Simulation summary

surface-hydroxylated (1̄11)-oriented monoclinic HfO₂ carrying 2.3 terminally bound and 2.3 bridged OH per nm², reaction O-[C3H9Si]* + Hf(NMe2)4 → O-Hf(NMe2)3* + [C3H9Si]NMe2 (Hf(NMe2)4 = tetrakis(dimethylamido)hafnium) at a full inhibitor layer of (dimethylamino)trimethylsilane (bound by SiMe3(NMe2) + H* → SiC3H9* + C2H7N; 3.1 per nm²), supercell area of 1.31 nm² by ωB97M-V//r²SCAN+rVV10 (remark: not checked against measurements; from a constrained structure, not a true saddle) -> transition-state energy (relative to the separated reactants) 2.40 eV, activation barrier (from the adsorbed state) 3.16 eV
clean Cu(111) surface, reaction AlCl3 → AlCl2* + Cl* at a full inhibitor layer of aniline (bound by aniline → C6H6N* + ½ H2; 5.4 per nm²), less one molecule per cell,, supercell area of 1.48 nm² by optB88-vdW//r²SCAN+rVV10 (remark: not checked against measurements) -> reaction energy (from the separated reactants to the adsorbed products) -0.28 eV
α-cristobalite SiO₂(101) surface with 4.9 NH₂ groups per nm², reaction N-H* + HfCp(NMe2)3 → N-Hf(C5H5)(NMe2)2* + HNMe2 (HfCp(NMe2)3 = (cyclopentadienyl)tris(dimethylamido)hafnium), supercell area of 1.63 nm² by HSE06-D3(BJ)//r²SCAN+rVV10 (remark: r2SCAN+rVV10 missed its lab check on barriers; the slab has a lower form; the surface is metastable, as it has a lower form) -> activation barrier (from the adsorbed state) 0.58 eV, transition-state energy (relative to the separated reactants) -0.37 eV
clean Ru(0001) surface, reaction SiH(NMe2)3 → Si(NMe2)3* + H* (SiH(NMe2)3 = tris(dimethylamino)silane) at a full inhibitor layer of butanethiol (bound by BuSH → C4H9S* + ½ H2; 5.7 per nm²), less one molecule per cell,, supercell area of 1.57 nm² by r²SCAN+rVV10 -> Bader charge of the reacting Ru atom at the transition state 0.07 e, Bader charge of the reacting Si atom at the transition state 2.99 e, Bader charge of the reacting H atom at the transition state -0.63 e
bare Ge(100) in the p(2×2) buckled-dimer reconstruction, reaction SiCl4 → SiCl3* + Cl*, 1.28 nm² surface unit cell, gas-phase pressure of 10 Pa by transition-state theory on rev-vdW-DF2//r²SCAN+rVV10 (remark: this method missed its lab check on sticking probabilities; a lower path may exist) -> Arrhenius activation energy of the reaction from the adsorbed state (250 °C) 0.44 eV, log10 of the rate constant of the reaction from the adsorbed state in s⁻¹ (250 °C) 7.7, log10 of the reverse rate constant in s⁻¹ (250 °C) -2.3, log10 of the reaction probability per collision (250 °C) -5.2
clean (100) surface of TiN, reaction Ru(EtCp)(NC4H4) → C11H12NRu* + H* (by C-H scission, on the surface's metal atoms; Ru(EtCp)(NC4H4) = (ethylcyclopentadienyl)(pyrrolyl)ruthenium) at a full inhibitor layer of butanethiol (bound by BuSH → C4H9S* + ½ H2; 5.6 per nm²), less one molecule per cell,, 1.78 nm² surface unit cell, gas-phase pressure of 10 Pa by transition-state theory on optB88-vdW//r²SCAN+rVV10 (remark: not checked against measurements; from a constrained structure, not a true saddle; the final products' energy is unknown; the reference layer relaxed to a lower form; with estimated vibrations) -> log10 of the net rate per site in s⁻¹, ignoring competing reactions (150 °C) -45.7, log10 of the net rate per site in s⁻¹, ignoring competing reactions (250 °C) -37.1, log10 of the net rate per site in s⁻¹, ignoring competing reactions (350 °C) -31.3
non-crystalline Al₂O₃ with 7.2 surface OH groups per square nanometer, reaction O-H* + MoO2Cl2 → O-MoO2Cl* + HCl at a full inhibitor layer of (dimethylamino)dimethyl(octyl)silane (bound by SiMe2(nOct)(NMe2) + H* → SiC10H23* + C2H7N; 2.7 per nm²), supercell area of 1.11 nm² by HSE06-D3(BJ)//r²SCAN+rVV10 (remark: not checked against measurements; an unconfirmed saddle; one patch of a glass that a learned potential made; the slab has a lower form) -> transition-state energy (relative to the separated reactants) 0.64 eV, activation barrier (from the adsorbed state) 1.41 eV
clean W(110) surface, reaction [C6H5N]H* + LaCp3 → [C6H5N]La(C5H5)2* + CpH (LaCp3 = tris(cyclopentadienyl)lanthanum) at a full inhibitor layer of aniline (bound by aniline → C6H6N* + ½ H2; 2.7 per nm²), supercell area of 1.48 nm² by r²SCAN+rVV10 (remark: not checked against measurements) -> transition-state energy (relative to the separated reactants) 0.41 eV, activation barrier (from the adsorbed state) 1.64 eV, reaction energy (from the separated reactants to the adsorbed products) -0.17 eV, reaction energy (from the separated reactants to the separated products) 0.57 eV